DFT results

Within PBEsol ΔSCF on r2SCAN+rVV10 geometries, a surface In atom (bonded to 3 O, and to N of the adsorbate; 0.7 Å below the adsorbate-free surface's top heavy atom) beside intact adsorbed SiH3(NiPr2) on bare amorphous InGaZnO4 substrate (at a coverage of 0.86/nm²) (remark: its lab check passed, but had no case like this; one small patch, and a learned potential made the glass; partly dissociated, with a bond stretched by over 18%; at best metastable, as a reacted form is lower; a bond of the surface opens) is found to have a core-level In 3d5/2 binding-energy shift (relative to the substrate's own line) of 0.62 eV.